{"compound": "hydroxylated m-HfO2(-111) surface (OH coverage: 2.3 nm⁻² terminal, 2.3 nm⁻² bridging)", "system": "band of the skeletal bend at Mo bonded to five C and O (mixed with the skeletal bend at O bonded to C and Hf; the highest in wavenumber of 3 such; one mode per cell) at the reacting site after the step Mo(CO)6 → Mo(CO)5* + CO, 1.3 nm² cell", "method": "r²SCAN+rVV10", "remark": "not checked against measurements; the product may have lower forms", "IR intensity per cell with the field normal to the surface [km/mol]": 38}
{"compound": "gaseous AlCl2(AsH3)", "system": "name: (arsine)dichloroaluminium", "method": "binary-encounter-Bethe (BEB) theory on Hartree-Fock orbitals with an ωB97M-V threshold", "remark": "not checked against measurements", "σ_max (total electron-impact ionization) [Å²]": 14.4, "electron energy at which the ionization cross section peaks [eV]": 62}
{"compound": "gas-phase reaction CoI → Co + I", "method": "a collision-limit estimate on CCSD(T)//PBE0-D3(BJ)", "remark": "not checked against measurements; spin-orbit coupling is treated only roughly; a large T1 diagnostic", "upper-limit estimate of log10(k∞ / s⁻¹) at T = 200 °C": -8.7, "upper-limit estimate of log10(k∞ / s⁻¹) at T = 300 °C": -4.6, "upper-limit estimate of log10(k∞ / s⁻¹) at T = 400 °C": -1.7}
{"compound": "an isolated pair of neutral O and Ge atoms", "system": "lowest electronic state found, head-on collision, by centre-of-mass energy", "method": "scalar-relativistic ωB97M-V", "remark": "not checked against measurements", "r_min at 1 eV [angstrom]": 1.241, "r_min at 3 eV [angstrom]": 1.211, "r_min at 10 eV [angstrom]": 1.132, "r_min at 30 eV [angstrom]": 1.005, "r_min at 100 eV [angstrom]": 0.806, "r_min at 300 eV [angstrom]": 0.591}
{"compound": "Mg/Ti co-substituted wurtzite AlN with cation-site fractions of 4.17% Mg and 4.17% Ti", "system": "stress-free, one quasi-random Al44Mg2Ti2N48 cell", "method": "DFT (LDA)", "open-circuit LA velocity along c, vL^D [km s⁻¹]": 10.51}
{"compound": "reaction of aqueous Ge(OH)4 with HF to form GeF(OH)3(H2O)", "method": "DLPNO-CCSD(T)/CBS//B3LYP-D4 plus ωB97M-V/SMD solvation with no outer waters", "remark": "not checked against measurements, and ωB97M-V/SMD's mean absolute error on binding constants is 8.1 log units", "log K at 25 °C": 0.6}
{"compound": "amorphous In-Ga-Zn oxide (In:Ga:Zn = 1:1:2)", "system": "metal with a share of the trapped electrons at an O vacancy (charge 0)", "method": "r²SCAN ΔSCF", "remark": "not checked against measurements; a learned potential made the glass; some sites may ionize in a larger cell; most sites include a lasting rearrangement of the glass", "Zn 2p ⟨ΔEb⟩ over 5 Zn sites (zero at the mean Zn binding energy of the film without defects) [eV]": -0.12, "lowest Zn 2p chemical shift from the mean zinc binding energy in the defect-free film (5 sites where the atom is zinc) [eV]": -0.42, "maximum ΔEB(Zn 2p) over 5 Zn-occupied sites, referenced to the mean for Zn in the defect-free film [eV]": 0.28, "Zn 2p ΔBE spread (1σ over the 5 selected sites that are Zn) [eV]": 0.32}
{"compound": "cubic boron phosphide", "space_group": "F-43m, No. 216", "system": "perfect screw dislocation, Burgers vector 1/2⟨110⟩, line along ⟨110⟩, core structure: glide set, reconstructed with a double period, dipole array with cores 16 Å apart", "method": "HSE06 on r²SCAN geometries", "remark": "the same calculation in r2SCAN missed its lab check; the lowest core is split in two, so its energy depends on the cell", "dislocation core energy difference from the r2SCAN lowest-energy core reconstruction [eV/Å]": 0.108}
{"compound": "Si(110) surface with all other sites capped by H", "system": "band of the Si-H stretch of SiH bonded to three Si (2 modes per cell) at the reacting site before the step BH3(g) → BH2* + H* (at two bonded surface atoms (bare Si and bare Si)), 1.3 nm² cell", "method": "rev-vdW-DF2", "remark": "not checked against measurements", "IR intensity per cell with the field normal to the surface [km/mol]": 20}
{"compound": "V_O + 2 H near the a-Al2O3/a-In3GaZn2O8 interface", "system": "0.4 Å into the amorphous Al2O3 from interface 1", "method": "DFT-r2SCAN", "remark": "one site in one model; a lower structure may be missing; the passivant doesn't stay bonded at the defect; not checked against measurements", "ΔE of the passivation reaction with H2 molecules as reference, EF = midgap of a-In3GaZn2O8 (ΔE < 0 exothermic) [eV]": -1.99}
{"compound": "Mo6 cluster on freestanding monolayer MoS2 with one in 16 top S atoms missing", "system": "lowest form found, unreacted with the surface", "method": "DFT-PBEsol", "remark": "the same calculation in r2SCAN+rVV10 missed its lab check; each separated part has a vacancy of its own; rests on an intact structure that is metastable against reacting with the surface", "E_frag (4 + 2 atoms, fragments adsorbed) [eV]": 1.25, "E_frag (3 + 3 atoms, fragments adsorbed) [eV]": 2.33}
{"compound": "the reaction CH2CCH* → CHCCH* + H* on Cu(111)", "method": "rev-vdW-DF2", "C-H bond length in the transition state (breaking bond) [angstrom]": 1.75, "magnitude of the TS imaginary frequency with the slab atoms held fixed [cm^-1]": 1067, "total net Bader charge of the adsorbed species in the TS geometry [e]": -0.64, "E_ZPE(TS) − E_ZPE(IS) [eV]": -0.16}
{"compound": "reaction Ir(C2H4)2Cp(g) + 18 H2O(g) → Ir(s) + 9 CO2(g) + 49/2 H2(g)", "method": "ωB97M-V with measured sublimation enthalpies", "remark": "this method missed its lab check", "change in enthalpy on reaction, ΔH, at 298 K [eV]": 6.58}
{"compound": "trigonal intermetallic Cu2Al3", "space_group": "P-3m1, No. 164", "system": "off-center N on Cu's site", "method": "r²SCAN + defect scattering theory", "remark": "not checked against measurements", "isotropic average of the dilute-limit defect resistivity per at.% [μΩ cm per at.%]": 31.3, "specific residual resistivity along the a axis (dilute limit) [μΩ cm per at.%]": 28.0, "c-axis residual resistivity per atomic percent in the dilute limit [μΩ cm per at.%]": 37.9}
{"compound": "O diffusion along the Σ5 (001) twist grain boundary in fcc Rh", "method": "RPBE", "remark": "the same calculation in r2SCAN missed its lab check", "Em of interstitial O along [310] [eV]": 1.03, "Em of interstitial O along [-130] [eV]": 1.03}
{"compound": "orthorhombic intermetallic SrAuCd", "space_group": "Pnma, No. 62", "system": "r2SCAN structure, axes b < a < c", "method": "DFT-PBEsol", "G/A (ballistic) across (111) [×10¹⁵ S/m²]": 0.449}